Computed values

- CsRbGe2Cl6 [Pm]: DFT-PBEsol mean interatomic distance between cesium and its 10 nearest neighbouring atoms 3.568 Å